We ran PBEsol ΔSCF on r2SCAN geometries on an added O atom (bonded to 6 Ti at 2.17 to 2.22 Å; 4.2 Å into the electrode from the electrode's outer plane) at O on N's site (4.2 Å into the electrode from the electrode's outer plane) in a stack of m-phase HfO2(010) film between TiN(001) contacts with 3.7 added oxygen atoms per square nanometer (remark: atoms' shifts narrowly missed their lab check; one small model of the interface) and found that its O 1s CEBE (zero at EF, scale calibrated to one measured line) is 531.41 eV. We ran LDA on PBEsol geometries on randomly placed interstitial C atoms in nickel monoaluminide (space group Pm-3m) (2.8 for every 100 lattice sites, starting position chosen with an ML potential) (remark: the interstitials may not be on their most stable site; many interstitials left their starting site) and found that its density of states at the Fermi level is 0.36 states/(eV atom). We ran PBE0-D3(BJ)/SMD//B3LYP-D4 with 12 explicit outer waters on the ionization of [Ni(H2O)6]²⁺ in water to H⁺ and the conjugate base [Ni(OH)(H2O)5]⁺ (remark: the same calculation in ωB97M-V/SMD missed its lab check; the method's mean absolute error on like measurements is 2.2 log units) and found that its −log Ka at 25 °C is 5.6. When the TaC/AlN/TaC stack in short circuit ((0001)-oriented wurtzite film, Ta-terminated (111) electrodes) (film: 8 cation layers, single domain, electrodes: cubic (B1) TaC strained to film, interfaces: abrupt) is calculated with TASK on r2SCAN+rVV10 geometries (remark: the same calculation in r2SCAN+rVV10 missed its lab check; includes any change in the interface's bonding), the change in the interfacial barrier EC − EF on ferroelectric switching (P away from minus toward the electrode) is 0.94 eV. When the aqueous reaction H2SO4 + Ga(OH)2(NHGa(OH)2(H2O))(H2O) → S(O)2(OH)(OGa(OH)2(H2O)) + Ga(OH)2(NH2)(H2O) (un-ionized molecules at 1 M in pure water, without explicit solvation) is calculated with r2SCAN-D4/SMD//B3LYP-D4 (remark: checked against only a few measurements), the G(products) − G(reactants) at 25 °C is -62.7 kJ mol⁻¹. We ran B3LYP-D4/C-PCM with no outer waters on [ReO2(O2)(OH)(H2O)] in water (roughly octahedral, singlet, ligand bound by 2 O; ligand, in any protonation state: peroxide) and found that its minimum Re–O_ligand bond length is 1.896 Å, its longest bond length from Re to the ligand's O is 1.979 Å, its shortest bond length from Re to oxo is 1.694 Å, its longest bond length from Re to oxo is 1.715 Å, its length of the Re–O(H) bond is 1.877 Å and its r(Re–O_water) is 2.414 Å. We ran r2SCAN+rVV10 on the TaC/GaN/TaC stack in short circuit ((0001)-oriented wurtzite film, C-terminated (111) electrodes) (B1-phase TaC strained in plane to the film's lattice parameters, 8 cation layers in the film, monodomain) (remark: not checked against measurements; an interface reacted) and found that its normal component of the zero-field polarization for the geometry of the film's central layers, measured from the centrosymmetric layered hexagonal structure is 135.8 μC/cm², its electric flux density at the center of the film is 138.4 μC/cm² and its out-of-plane strain at the film centre with respect to bulk constrained to the same in-plane lattice is -0.1 %. When the surface reaction Mo(NH2)Cl(ads) → Mo(NH)Cl(ads) + H(ads) on the Mo/N-terminated (001) plane of β-Mo2N is calculated with r2SCAN+rVV10//rev-vdW-DF2 (remark: the same calculation in rev-vdW-DF2 missed its lab check; the program warned about an electronic state), the ETS − EIS, with the adsorbed reactant as initial state is 1.21 eV. When the transition state for conversion of WF6 and HI into WF5I and HF by homogeneous vapor-phase protonolysis (on the singlet surface) is calculated with ωB97X-D3(BJ), the d(W–F) of the breaking bond is 2.05 Å, the breaking-bond W-F MBO is 0.63, the d(H–I) of the breaking bond is 1.75 Å, the breaking-bond H-I MBO is 0.68, the d(W–I) of the forming bond is 2.99 Å and the Mayer bond order of the forming W-I bond is 0.56. When H* on a-SiO2, OH density 4.1 nm⁻² (coverage of 0.69 nm⁻²) is calculated with r2SCAN+rVV10 (remark: one small patch, and a learned potential made the glass; the surface is metastable, as it has a lower form), the net atoms-in-molecules (Bader) charge on the adsorbate is 0.01 e, the adsorption-induced vacuum level shift is 0.00 eV and the absolute Hirshfeld spin moment of the adsorbate is 0.87 μB. We ran DFT-HSE06 on interstitial-type H defect near the boundary of non-crystalline Al2O3 on non-crystalline In3GaZn2O8 (site in a-In3GaZn2O8 at 2.1 Å from interface no. 1, bound to 1 O in the +1 state and to 1 In plus 1 Zn in the -1 state, Fermi energy at the a-In3GaZn2O8 valence band edge, vs. H2 molecules) (remark: one site in one model; includes a wider rearrangement of the stack; not checked against measurements) and found that its E_form(q = +1) is -3.21 eV. When the reaction Al(CH3CH(CH2)CH3)3(g) + CoCp(CO)2(g) → CoAl(s) + CpH(g) + CH3CH(CH3)CH3(g) + 2 CH3C(CH2)CH3(g) + 2 CO(g) is calculated with ωB97M-V with measured sublimation enthalpies and rev-vdW-DF2's formation energy of the solid (remark: this method missed its lab check), the 298 K reaction enthalpy is -0.52 eV. We ran DFT-PBEsol on antisite disorder in Mo3Al (space group Pm-3n) (chemical long-range order 0.75 on a scale from 0 for random to 1 for ordered) and found that its typical nearest-neighbor distance d(Al–Al) is 2.75 Å, its typical dNN(Al→Mo) is 2.73 Å and its typical nearest-neighbor distance d(Mo–Mo) is 2.45 Å. When SiH2I2 adsorbed on the clean NiSi(010) surface, indexed in the Pnma setting with b shortest (coverage 0.89 per nm², reacted: split into SiH2 (on Ni and Si), I (on Ni) and I (on Si), 2 I-Si bonds opened) is calculated with r2SCAN+rVV10 (remark: not checked against measurements; the thin slab distorts; the surface is metastable, as it has a lower form; other products may be lower), the reactive adsorption energy from the gas (negative if exothermic) is -3.16 eV. When an O vacancy near the interface of SiO2 on Si0.75Ge0.25(110) at the in-plane lattice constant of Si (at a depth of 0.6 Å in amorphous SiO2 from interface 2, 2-fold coordinated by Si) is calculated with DFT-HSE06 (remark: one site in one model; this method missed its lab check), the A_iso(29Si) of the atom with the highest spin population, q = +1 is -236.4 MHz. When the etch step (*Si)SiF3 → *SiF + SiF2(g) (SiF2 leaving; once the site has reacted with 2 F2; Ge in place of one of the site's Si neighbours) on Si(100)-(2×1) surface with every surface dimer terminated by one F per atom (surface unit cell of 1.18 nm²) is calculated with transition-state theory on r2SCAN+rVV10 (remark: this method missed its lab check on barriers; the products lie above the transition state), the base-10 logarithm of the rate constant over the barrier, in s⁻¹, at 25 °C is -25.8, the base-10 logarithm of the rate constant over the barrier, in s⁻¹, at 250 °C is -9.1 and the base-10 logarithm of the rate constant over the barrier, in s⁻¹, at 600 °C is -0.2. When dissociative electron ionisation of an isolated AsI molecule (products: As, I⁺, 2 e⁻) is calculated with CCSD(T)//ωB97X-D3(BJ) (remark: not checked against measurements), the thermodynamic threshold energy at 0 K is 12.16 eV. When a Si atom (in C2H6ClSi; bonded to 2 C and Cl, and to Co of the surface) of reacted SiMe2Cl2 (split into C2H6ClSi (on Co) and Cl (on Co and Si)) on clean Si-Co-Si trilayer-terminated CoSi2(111) (surface coverage 0.91 nm⁻²) is calculated with r2SCAN ΔSCF on r2SCAN+rVV10 geometries (remark: its lab check passed, but had no case like this; other products may be lower), the silicon 2p3/2 electron binding energy below the Fermi level after calibration against a single experimental peak is 99.93 eV, the ΔBE(Si 2p3/2) vs. the substrate peak is 0.54 eV, the initial-state contribution to the substrate-referenced silicon 2p3/2 binding-energy shift is -0.23 eV and the ΔBE_final(Si 2p3/2) vs. substrate peak is 0.77 eV. When an In atom (neighbours O at 2.02, 2.11, 2.16, 2.20 and 2.47 Å; nearest metal In at 3.12 Å; 2.2 Å from the defect) at an O vacancy (charge +2; the missing O was bonded to 4 In; nearest metals In at 2.2 Å, In at 2.5 Å, In at 2.9 Å, In at 3.0 Å and In at 3.6 Å) in non-crystalline In2O3 is calculated with HSE06 on r2SCAN geometries (remark: such values missed their lab check, which had only other elements; a learned potential made the glass), the quadrupole coupling constant C_Q of ¹¹⁵In is -377 MHz and the quadrupolar asymmetry parameter ηQ is 0.59. When tetrakis(ethylmethylamido)hafnium adsorbed on a full inhibitor layer of butanethiol (bound by BuSH → C4H9S* + ½ H2; 6.1 per nm²) on bare Cu(111) surface (1.48 nm² surface unit cell) is calculated with r2SCAN+rVV10, the shortest intermolecular H···H contact (molecule to inhibitor) is 2.29 Å, the h(Hf) of the precursor above the uppermost heavy atom of the unperturbed layer is 4.6 Å and the Q_Bader(adsorbate) is 0.00 e. When the gas-phase dissociative electron attachment e⁻ + BMe2(O2CH) → BMe2 + O2CH⁻ is calculated with r2SCAN-D4//ωB97X-D3(BJ) (remark: not checked against measurements), the thermodynamic threshold energy at 0 K is 2.04 eV. When the ligand transfer F* + BCl3 → Cl* + BFCl2, which hands Cl to a top Al atom (originally bonded to 3 O and 3 F; already with 2 Cl in place of as many F) on fluorinated α-Al2O3(0001) with 15.3×10¹⁴ F/cm² (surface unit cell of 1.37 nm²) is calculated with r2SCAN+rVV10 (remark: not checked against measurements; a surface atom is also pulled from its site), the ΔE from separated reactants to adsorbed products, prior to desorption is 1.20 eV. When a proton bound to O at the 180° domain wall on (11-20) in R3c LiNbO3 (Y wall, defect charge +1, fractional position (0.625, 0.875, 0.25) in the non-polar parent's rhombohedral cell, areal density one defect per 82 Å²) is calculated with PBEsol on r2SCAN+rVV10 geometries (remark: not checked against measurements; uncorrected for its images' field, which can attract the wall), the activation energy for the domain wall to step through the defect (easier direction) is 0.190 eV, the Eb (wall step through the defect, harder direction) is 0.218 eV, the overall DW propagation barrier across the defect site (easier direction) is 0.474 eV and the overall energy barrier for the domain wall to pass the defect, harder direction is 0.491 eV. We ran HSE06 (partly with r2SCAN force constants) + T-matrix and Boltzmann transport on P_O in indium gallium zinc oxide (space group R3m) (ordered structure, O site coordinated by 3 Ga and 1 Zn, +1 charge state, P relaxed off-center, electron-phonon scattering neglected, defect concentration 1×10²⁰ cm⁻³, directionally averaged) (remark: the same calculation in r2SCAN missed its lab check on dopants that give free carriers; the defect's scattering is probably a little low; the real, disordered material conducts heat much less well) and found that its 300 K lattice thermal conductivity with phonon MFPs boundary-limited to 20 nm is 4.69 W m-1 K-1, its 300 K lattice thermal conductivity with phonon MFPs boundary-limited to 100 nm is 7.59 W m-1 K-1 and its 300 K lattice thermal conductivity with phonon MFPs boundary-limited to 1000 nm is 12.4 W m-1 K-1. We ran r2SCAN+rVV10 on a short-circuited metal-insulator-metal stack (metal: Al(111), insulator: wurtzite Ga0.67Sc0.33N(0001)) (8 cation planes thick, ordered alloy with zigzag chains of the rarer cation, fcc Al strained to fit the film, single domain, planes counted from the interface that the polarization points away from) (remark: not checked against measurements; an electrode reconstructed; an interface reacted) and found that its out-of-plane component of the cation–anion relative polar displacement for cation layer 7 is 0.59 Å and its out-of-plane component of the cation–anion relative polar displacement for cation layer 8 is 0.65 Å. We ran LC-ωPBE-D3(BJ)/SMD//B3LYP-D4 on the aqueous cleavage of the Si-N bond of Si(NH2)2-NH in the ring Si(NH2)2NH(SiH2NH)2 (a cluster model of silicon nitride) by HF (3 further explicit waters, etchant at 1 mol/L, associative path) (remark: this method missed its lab check; probably overstates the barrier, as another protonated group would leave first; ωB97M-V's Si-N barriers are far below those from measured etch rates) and found that its maximum Gibbs energy rise from the reactants or any minimum to a later transition state at 25 °C is 40.4 kJ mol⁻¹ and its log10 of the Eyring rate constant per bond (s⁻¹) at 25 °C and 1 M etchant is 5.7. We ran DFT-PBEsol on the N-intercalated hcp Ru(10-10) / hcp Ru(10-10) junction at 6.9 N atoms per nm² (stack given from the bottom upwards, close-packed rows aligned) (remark: the same calculation in r2SCAN missed its lab check; an idealized interface) and found that its work of separation at the weakest cut is 4.22 J/m². When a Zn atom (bonded to 4 O; 2.51 Å from the defect) at interstitial H (charge -1; as H on metal; nearest metals Zn at 1.7 Å, In at 1.9 Å, Zn at 2.5 Å, In at 2.9 Å and Zn at 3.2 Å) in amorphous In-Ga-Zn-O (In:Ga:Zn = 1:1:4) is calculated with LAK on r2SCAN geometries (remark: such values missed their lab check; a learned potential made the glass; usually not the lowest form at this charge), the zinc-67 quadrupolar coupling C_Q is -17.5 MHz. When vacancy-compensated Yb-doped HfO2 (monoclinic, P21/c) with 6.25% Yb on cation sites and 1.56% vacancies on O sites (unstressed, disorder represented by a single Hf30Yb2O63 quasirandom cell) is calculated with r2SCAN+rVV10 (remark: not checked against measurements), the smallest pseudocubic lattice constant is 5.109 Å, the pseudocubic lattice parameter bpc, with apc ≤ bpc ≤ cpc is 5.194 Å and the maximum pseudocubic lattice parameter is 5.273 Å. We ran r2SCAN+rVV10 on an unsupported 8-cation-layer Hf0.5Zr0.5O2 (110) slab cleaved from the monoclinic P21/c phase (ordered in alternate Hf and Zr planes, both in-plane lattice constants strained by -1.5%, zero adsorbate coverage) (remark: not checked against measurements) and found that its σ11 for bulk material strained to match the film (axis 1 along the 5.19 Å in-plane cell edge, tension positive) is -3.69 GPa, its in-plane stress perpendicular to the 5.19 Å cell edge in the bulk crystal at the same strain (tensile positive) is -6.86 GPa, its bulk shear stress magnitude τ at the same strain (in-plane, along the 5.19 Å cell edge) is 0.29 GPa, its diagonal component of the surface stress tensor along the 5.19 Å cell edge (tension positive) is -3.47 N/m, its in-plane surface stress normal to the 5.19 Å lattice vector (positive = tensile) is 1.28 N/m and its magnitude of the shear component of the surface stress along the 5.19 Å axis is 0.42 N/m. We ran DFT-r2SCAN on an O atom (bonded to 1 In and 2 Ga; 3.07 Å from the defect) at interstitial H (charge -1; as a hydroxyl; nearest metals Ga at 2.4 Å, In at 2.7 Å, In at 2.8 Å, Ga at 3.1 Å and Zn at 3.4 Å) in amorphous In-Ga-Zn-O (In:Ga:Zn = 1:3:2) (remark: such values missed their lab check; a learned potential made the glass; metals trap two of the electrons, and in HSE06 such forms are almost never as stable as charge +1) and found that its C_Q (e²qQ/h) of ¹⁷O is 5.47 MHz and its quadrupolar asymmetry parameter ηQ is 0.28. When Hf on Si's site in 4H-SiC (space group P63mc) (4H polytype, quasi-cubic (k) Si site, neutral, 1e20 defects/cm³, averaged over directions) is calculated with r2SCAN + T-matrix and Boltzmann transport (remark: this method missed its lab check), the LTC at 300 K with the defect modelled solely by its mass difference ΔM is 143 W m-1 K-1 and the lattice thermal conductivity at 300 K with defect scattering from force-constant changes only is 246 W m-1 K-1.